First-principles data

According to r²SCAN, an In atom (bonded to 5 O; to 6 O without the defect; 2.86 Å from the defect) at interstitial H (charge -1; as a hydroxyl; nearest metals Zn at 2.4 Å, Ga at 2.4 Å, Ga at 2.5 Å, Ga at 2.7 Å and In at 2.9 Å) in amorphous indium gallium zinc oxide with an atomic ratio of In:Ga:Zn = 3:2:1 (remark: not checked against measurements; a learned potential made the glass; metals trap two of the electrons, and in HSE06 such forms are almost never as stable as charge +1; includes a lasting rearrangement of the glass; without the cell's charged background, about 0.2 eV higher per unit of positive charge; with the core hole its sign may differ) has a ΔEB(In 1s, initial state) with respect to the pristine-film In average of -0.12 eV and an In 1s binding energy shift without final-state effects, relative to the same atom in the absence of the defect of 0.11 eV.